Cs2BiCuBr6 [#225] | r2SCAN shifted to the HSE06 gap + spin-orbit coupling | direct-transition absorption coefficient α(589 nm) 0.00 per μm | η_max of an ideal 0.5 μm thick solar cell (direct transitions only) 11.1 %